Simulation summary

formula; space group; theory; result
MnVO(PO4); P-1; r²SCAN+U; "G 53.9 GPa; Young's modulus 135 GPa; Poisson's ratio ν 0.25; theoretical density 3.91 g/cm^3; bulk modulus B 83.7 GPa; Ranganathan–Ostoja-Starzewski anisotropy index 0.81"
Ca6PdIn5 intermetallic; Immm; r2SCAN meta-GGA; "plasma frequency ω_p 5.02 eV; rms Fermi velocity ⟨v_F²⟩^(1/2) 7.22 ×10⁵ m/s; electrical resistivity times electron MFP 14.9 ×10⁻¹⁶ Ω m²; minimum plasma energy ħω_p 4.88 eV; maximum plasma frequency 5.11 eV; ρ_0λ along the best axis 14.2 ×10⁻¹⁶ Ω m²"